[r2SCAN] SrMgHf2O6 (P42/nmc): magnetic moment = 0.00 μB per atom
[r²SCAN+D4] Bi3 Cl3 Mo1 O6 (P2₁/m, monoclinic): magnetic moment = 0.00 μB per atom
[r2SCAN] Bi2 O12 Re3 (P-3m1, trigonal) (remark: the magnetic order is undecided): magnetic moment = 0.18 μB per atom
[r²SCAN+rVV10] LaNd6BiO12 (R-3) (remark: 4f moments left out): magnetic moment = 0.00 μB per atom